HCHO on Mo(110) precovered with 1.7 ethylbenzene molecules per nm² (1.75 nm² cell, PhEt: ethylbenzene) was studied in rev-vdW-DF2 (remark: the search may have missed a lower arrangement of the layer), where its d_min(C–Mo), adsorbate C to surface Mo equals 2.30 Å, its d_min(H–Mo), adsorbate H to surface Mo equals 2.08 Å, its d_min(O–Mo), adsorbate O to surface Mo equals 2.10 Å, its r_max(C–H), adsorbate-internal bonds equals 1.15 Å and its C–O bond length in the adsorbate equals 1.43 Å.